r2SCAN + SOC gives electrons in AuScSnTe3 (P21/m) (remark: The undoped crystal's own electrons and holes change the coefficient by 10 μV/K or more up to 10¹⁸ per cm³ at 300 K, up to 10¹⁹ at 600 K and up to 10²⁰ at 900 K, and the second set's often at heavier doping and lower temperature too. Those values, of which some even have their sign reversed, hang on the gap, and on giving electrons and holes the same relaxation time. r2SCAN usually makes a gap too narrow. HSE06 gives these bands a gap of 0.54 eV) a highest power factor over relaxation time (300 K) of 13 ×10¹⁰ W/(m K² s), a highest power factor over relaxation time (600 K) of 31 ×10¹⁰ W/(m K² s) and a highest power factor over relaxation time (900 K) of 42 ×10¹⁰ W/(m K² s).